SCAN gives NbMoAs4 (space group Cm) (uniaxially strained by +1.2% along [010]) a density of states N(E) averaged over approximately EF ± 0.2 eV of 0.471 states/eV per atom.
GGA-PBEsol gives GaBP2 (space group R3m) an elastic Debye temperature θD of 606.5 K.